Simulation summary

- Ga3AuHg8Cu4S16 (I-4): HSE06 theoretical band gap Eg 0.00 eV
- VHSe2 (R3m): r2SCAN+rVV10 theoretical Eg (direct) 1.81 eV
- ReHfSi (P-62m): r2SCAN mean atomic volume 15.6 Å³/atom
- Al7BN8 (Cm), nitrogen self-interstitial (N_i): the study of a defect (r2SCAN, against HSE06's band edges) mid-gap defect formation energy in the most favourable chemical-potential limit 3.75 eV, ΔEf of the interstitial (EF at mid-gap, μ of the pure element) 2.72 eV
- AuNiHf (001) surface (Pnma), spin-unpolarized: r2SCAN surface energy σ 1.90 J m⁻²
- CuGeSiP3 (010) surface (Cm): the study of adsorption in HSE06 (starting from r2SCAN's structures) adsorption energy E_ads of CO calculated with the HSE06 hybrid functional -0.46 eV
- Pb3O2I2 (Pnma): HSE06 theoretical Eg (direct) 3.10 eV, theoretical Eg^SOC 2.61 eV
- Th5Pr3As8 (R-3m): r2SCAN rigidity modulus 53 GPa, Young's modulus of elasticity 133 GPa